* monoclinic HfO2(010) between W(110) electrodes, O atom (bonded to 3 Hf at 2.03 to 2.15 Å; 4.4 Å into the monoclinic HfO2(010) from the electrode's outer plane) in a stack: r²SCAN ΔSCF (remark: atoms' shifts narrowly missed their lab check; one small model of the interface; the oxide's binding energies are probably too high) core-level O 1s binding energy (from the Fermi level, calibrated to one measured line) 530.95 eV
* amorphous SiO2 with 4.1 OH per nm², O atom (in C7H8OSi; bonded to C and Si; accepting an H bond from O) of the adsorbed product of the step O-H* + O-SiPh(OMe)2* → (O)2SiPh(OMe)* + MeOH (earlier: SiPh(OMe)3 binds at O-H and loses OMe as MeOH), coverage 0.69 per nm²: r²SCAN ΔSCF on r²SCAN+rVV10 geometries (remark: its lab check passed, but had no case like this; one small patch, and a learned potential made the glass; the surface is metastable, as it has a lower form; the product may have lower forms) core-level O 1s binding energy (from the vacuum level of the adsorbate-free surface, calibrated to one measured line) 538.36 eV, core-level O 1s binding-energy shift (relative to the substrate's own line) 0.15 eV, initial-state part of the O 1s shift (relative to the substrate's own line) 0.17 eV, final-state (screening) part of the O 1s shift (relative to the substrate's own line) -0.02 eV
* W(110)/a-Al2O3/W(110) stack with 6.2 extra O atoms per nm², mean line of the regular O atoms 3 to 5.5 Å from the metal in the amorphous Al2O3 in a stack: LAK ΔSCF on r²SCAN geometries (remark: one small model of the interface; the stack has a lower, rebuilt form; the oxide's binding energies are probably too high) core-level O 1s binding energy (from the Fermi level, calibrated to one measured line) 532.12 eV
* amorphous Al2O3 with 7.2 F per nm², surface O atom (bonded to Al, and to W of the adsorbate; level with the adsorbate-free surface's top heavy atom) beside intact adsorbed WF6, coverage 0.90 per nm²: HSE06 ΔSCF on r²SCAN+rVV10 geometries (remark: its lab check passed, but had no case like this; one small patch, and a learned potential made the glass; the surface is metastable, as it has a lower form; a bond of the surface opens; less sure, as electrons probably drifted into a level that the hole pulls down) core-level O 1s binding energy (from the vacuum level of the adsorbate-free surface, calibrated to one measured line) 539.10 eV, core-level O 1s binding-energy shift (relative to the substrate's own line) 1.39 eV
* gaseous silanol (SiH3(OH)), O atom (bonded to H and Si), single molecule in vacuum: r²SCAN ΔSCF on r²SCAN+rVV10 geometries core-level O 1s binding energy (from the vacuum level, calibrated to one measured line) 539.01 eV, core-level O 1s binding-energy shift (relative to O bonded to 2 H in gaseous H2O) -0.89 eV, initial-state part of the O 1s shift (relative to O bonded to 2 H in gaseous H2O) 0.10 eV, final-state (screening) part of the O 1s shift (relative to O bonded to 2 H in gaseous H2O) -0.99 eV
* clean RuAl(110) surface, O atom (bonded to C) of intact adsorbed Co(CO)3(NO), 1.00 nm⁻² coverage: RPBE ΔSCF on r²SCAN+rVV10 geometries (remark: its lab check passed, but had no case like this; at best metastable, as a reacted form is lower; a charge-transfer final state, so the main line may lie higher) core-level O 1s binding energy (from the Fermi level, calibrated to one measured line) 532.41 eV
* hydroxylated bixbyite In2O3(111), with 3.4 bridging OH per nm², O atom (in CH3O3S; bonded to S, and to In of the surface; one of 3 alike) of the adsorbed product of the step OH* + MeSO3H → O3SMe* + H2O, coverage 0.56 per nm²: PBEsol ΔSCF on r²SCAN+rVV10 geometries (remark: its lab check passed, but had no case like this; the product may have lower forms) core-level O 1s binding energy (from the vacuum level of the adsorbate-free surface, calibrated to one measured line) 536.82 eV, core-level O 1s binding-energy shift (relative to the substrate's own line) 2.76 eV
* ZrO2(-111) (monoclinic, hydroxylated, bridging OH at 4.5 nm⁻²), O atom (in C3H5O2; bonded to C; accepting 2 H bonds from O) of reacted EtCOOH (split into C3H5O2 (on Zr) and H (on O)), 0.75 nm⁻² coverage: r²SCAN ΔSCF on r²SCAN+rVV10 geometries (remark: its lab check passed, but had no case like this; other products may be lower) core-level O 1s binding energy (from the vacuum level of the adsorbate-free surface, calibrated to one measured line) 536.31 eV, core-level O 1s binding-energy shift (relative to the substrate's own line) 1.65 eV, initial-state part of the O 1s shift (relative to the substrate's own line) 0.41 eV, final-state (screening) part of the O 1s shift (relative to the substrate's own line) 1.24 eV